First-principles data

| formula | symmetry | system | theory | remark | threshold defect concentration (10% decrease in lattice thermal conductivity κ_lat, 300 K) [cm⁻³] | threshold defect concentration (50% decrease in lattice thermal conductivity κ_lat, 300 K) [cm⁻³] |
|---|---|---|---|---|---|---|
| zincblende SiC | - | Ge replacing C (Ge_{C}), q = +2, 2S = 2, no scattering by free electrons or holes | PBEsol (partly with r2SCAN force constants) + T-matrix and Boltzmann transport | the same calculation in r2SCAN missed its lab check on dopants that give free carriers; the defect's scattering is probably a little low; leaves out scattering by the defect's spin or reorientation; may not be converged in the phonon mesh; rough, as its electronic state depends on the k-points | 1.5e+18 | 3.8e+19 |
| ZnInGaO4 | R3m | Si replacing Zn (Si_{Zn}), ordered host, defect charge +2, carrier scattering of phonons omitted, direction-averaged | PBEsol (partly with r2SCAN force constants) + T-matrix and Boltzmann transport | the same calculation in r2SCAN missed its lab check on dopants that give free carriers; the defect's scattering is probably a little low; the real, disordered material conducts heat much less well | 2.3e+19 | 5.3e+20 |